DFT results

AM05 run on GaVC2 (space group R3m), on the lattice of AlVC2 finished: hole effective mass m_h* harmonically averaged over directions = 0.812 m₀